First-principles data

calcium and germanium co-doped GaN, hexagonal BN-like polymorph with planarity enforced, 25% and 25% of cation sites respectively (stress-free, one quasi-random Ga24Ca12Ge12N48 cell) was studied in DFT (PBEsol) (remark: not checked against measurements), where its unit-cell edge length a equals 3.498 Å and its c-axis lattice constant equals 4.634 Å. BaTiO3 in the perovskite structure with 2 La and 2 Ga substituting for Ba and Ti, respectively, per 8 f.u. (one quasi-random cell, stress-free, space group Cm, pseudocubic axes a ≤ b ≤ c) was studied in DFT-LDA (remark: not checked against measurements), where its unit-cell edge length a equals 3.911 Å, its b lattice parameter equals 3.921 Å, its c lattice parameter equals 3.921 Å, its cell volume per formula unit equals 60.13 Å³, its average bond angle at anions shared by neighboring octahedra equals 175.4 ° and its maximum absolute deviation of the lattice angles α, β, γ from 90° equals 0.1 °.